Calculated properties

rhombohedral Ga$_{7}$N$_{3}$SbAs$_{3}$ (No. 146) was studied in HSE06, where its ΔE$_{mix}$ vs. R3 Ga$_{7}$N$_{3}$As$_{4}$ and R3 Ga$_{7}$N$_{3}$Sb$_{4}$ equals 15.87 meV/atom.